Computed values

1. a-SiO2 with OH coverage of 4.1 nm⁻², C atom (in C7H20NSi, which has no bond to the surface; bonded to 3 H and C; one of 2 alike) of reacted SiMe3(NEt2) (turned into C7H20NSi (with H from the slab, with no bond to the surface)), adsorption density 0.69 nm⁻²: r2SCAN on r2SCAN+rVV10 geometries (remark: one small patch, and a learned potential made the glass; the surface is metastable, as it has a lower form; other products may be lower) ground-state q_Bader(C) 0.00 e, net Bader charge of the core-ionized carbon atom, core-hole charge included -1.09 e, change in adsorbate Bader electron population from the ground state to the core-hole state (overestimates electron transfer) 0.05, peak-to-peak variation of the initial-state carbon 1s shift among like atoms 0.34 eV
2. bare (111)-oriented copper surface, C atom (bonded to 3 H and In; one of 3 alike) of intact adsorbed InMe3, adsorption density 1.14 nm⁻²: r2SCAN on r2SCAN+rVV10 geometries (remark: at best metastable, as a reacted form is lower) ground-state q_Bader(C) -0.43 e, net Bader charge of the core-ionized carbon atom, core-hole charge included -1.22 e, change in adsorbate Bader electron population from the ground state to the core-hole state (overestimates electron transfer) 0.47